Calculated properties

TaNbN2 [P-6m2]
functional: PBE
minimum optical phonon frequency ω_min at the Γ point (imaginary modes negative): 141.3 cm^-1